{"formula": "RhCl on O-precovered Rh(111) (6.0 O/nm²)", "case": "slab area 1.01 × 10⁻¹⁴ cm² per cell", "xc": "rev-vdW-DF2", "minimum Rh(ads)-Rh(surf) bond distance [Å]": 2.44, "d(Cl_ads–Rh_surf), shortest [Å]": 2.43, "d_Rh–Cl of the adsorbed species [Å]": 2.31}